Calculated properties

When MeSH adsorbed on bare NiSi(010), in the setting Pnma, whose b is the shortest axis (molecular adsorption, coverage 0.89 nm⁻²) is calculated with RPBE (remark: the thin slab distorts; the surface is metastable, as it has a lower form; at best metastable, as a reacted form is lower in r2SCAN+rVV10), the shortest bond from adsorbate S to surface Ni is 2.33 Å.